When La on Hf's site next to interstitial Cu in monoclinic HfO2 [P21/c] (in its lowest form at each charge) is calculated with HSE06 (remark: not checked against measurements), the relaxation volume (charge +2, Fermi level at the valence band top) is 22.5 Å³, the relaxation volume (charge +2, Fermi level at the conduction band bottom) is 22.6 Å³, the slope of the formation energy with tensile biaxial strain in the (001) plane (charge +2, Fermi level at the valence band top) is -381 meV/% and the slope of the formation energy with tensile strain under uniaxial stress along [100] (charge +2, Fermi level at the valence band top) is -154 meV/%.
When Ga on P's site in zinc-blende InP [F-43m] (in its lowest form at each charge) is calculated with DD-r2SCAN, the relaxation volume (charge -1, Fermi level at the valence band top) is 9.4 Å³, the relaxation volume (charge -1, Fermi level at the conduction band bottom) is -4.7 Å³, the slope of the formation energy with tensile biaxial strain in the (001) plane (charge -1, Fermi level at the valence band top) is -38 meV/%, the slope of the formation energy with tensile strain under uniaxial stress along [110] (charge -1, Fermi level at the valence band top, minimum over orientations) is -38 meV/% and the slope of the formation energy with tensile strain under uniaxial stress along [110] (charge -1, Fermi level at the valence band top, maximum over orientations) is 1 meV/%.
When a beryllium–beryllium defect pair (Be<sub>B</sub>–Be<sub>B</sub>) in boron nitride (BN) [No. 216] (in its lowest form at each charge) is calculated with DD-r2SCAN (remark: the pair may not be bound; not checked against measurements), the relaxation volume (charge -2, Fermi level at the valence band top) is 5.8 Å³, the relaxation volume (charge -2, Fermi level at the conduction band bottom) is 4.6 Å³, the slope of the formation energy with tensile biaxial strain in the (001) plane (charge -2, Fermi level at the valence band top, minimum over orientations) is -243 meV/%, the slope of the formation energy with tensile biaxial strain in the (001) plane (charge -2, Fermi level at the valence band top, maximum over orientations) is -219 meV/%, the slope of the formation energy with tensile strain under uniaxial stress along [110] (charge -2, Fermi level at the valence band top, minimum over orientations) is -123 meV/% and the slope of the formation energy with tensile strain under uniaxial stress along [110] (charge -2, Fermi level at the valence band top, maximum over orientations) is -103 meV/%.
When a vacancy–bismuth defect pair (V<sub>C</sub>–Bi<sub>C</sub>) in diamond (carbon) (in the lowest form on its migration path) is calculated with r2SCAN (remark: depends on the cell's size; this method missed its lab check), the relaxation volume (charge -1, Fermi level at the valence band top) is 14.2 Å³ and the relaxation volume (charge -1, Fermi level at the conduction band bottom) is 13.3 Å³.